| crystal | space group | system | method | remark | result |
|---|---|---|---|---|---|
| AgCaGe | P6$_{3}$/mmc | - | PET-OMat-S (machine-learned potential) | - | elastic constant C44 26.36 GPa; Poisson's ratio (Hill average) 0.257; longitudinal speed of sound in a polycrystal 3.978 km/s; transverse speed of sound in a polycrystal 2.274 km/s; elastic Debye temperature 267.5 K |
| CuO$_{6}$Sn$_{3}$Zn$_{2}$ | Cmm2 | - | vdW-DF-cx | doubtful: it includes the strain energy of another functional's geometry | energy of formation -1.07 eV per atom |
| AuCuLi$_{8}$ | I4$_{1}$/a | -1% equibiaxial strain in (001) | r2SCAN+SOC | - | density of states within about 0.4 eV of the Fermi level 0.336 states/eV per atom |
| Hf2Nb2B3 | C2/m | - | optPBE-vdW | - | density of states within about 0.2 eV of the Fermi level 0.479 states/eV per atom |
| PtRhTa$_{2}$ | Cmmm | - | TPSS | - | density of states within about 0.2 eV of the Fermi level 0.678 states/eV per atom; mean Fermi velocity 5.723 10⁵ m/s |
| Ni3B2 | Immm | +2% uniaxial strain along [001] | r2SCAN | - | density of states within about 0.2 eV of the Fermi level 0.339 states/eV per atom; energy relative to the unstrained cell 1.911 meV/atom; uniaxial stress, positive in tension 3.757 GPa |
| ordered GaTe$_{0.5}$S$_{0.5}$ | P3m1 | P3m1-type order, 17% pairs of dissimilar atoms | vdW-DF3-opt1 | doubtful: it includes the strain energy of another functional's geometry | energy relative to the P-3m1 order with 0% unlike pairs 0.491 meV/atom |
| NiSi$_{3}$Zr | Cmmm | - | r2SCAN | - | volume 14.9 Å³ per atom |